Task: estimate the r2SCAN meta-GGA result for Pt₂YB (space group P6₂22, No. 180).
Answer: NN Pt–B separation 2.08 Å and NN Y–B separation 2.97 Å

Q: What does r2SCAN meta-GGA give for Rh3Ga2Al (space group P4/mmm)?
A: The NN Rh–Al separation is 2.59 Å and the NN Rh–Ga separation is 2.59 Å.

Task: estimate the r²SCAN+rVV10 result for YCaTlCl₆ (space group P3̄1c, No. 163).
Answer: NN Y–Cl separation 2.64 Å, NN Ca–Cl separation 2.73 Å and NN Tl–Cl separation 3.17 Å

Q: What does r2SCAN meta-GGA give for Sr2GaGe (space group P21/m)?
A: The NN Ga–Ge separation is 2.64 Å and the NN Sr–Ge separation is 3.30 Å.